Computed values

near-interfacial nitrogen vacancy in the Si3N4/GaN(1-100) system, 1.3 Å into the amorphous Si3N4 from interface 2, at a site bonded to 3 Si by HSE (remark: one site in one model; this method missed its lab check) -> Fermi contact coupling of 29Si at the atom carrying the most spin, charge state 0 -276.7 MHz
O vacancy near the interface of Al2O3 on SiO2 on Si(001), 1.4 Å into the amorphous SiO2 from interface 4, the lower (001) face of Si against SiO2, at a site bonded to 2 Si by HSE (remark: one site in one model; this method missed its lab check) -> Fermi contact coupling of 29Si at the atom carrying the most spin, charge state +1 -1133.0 MHz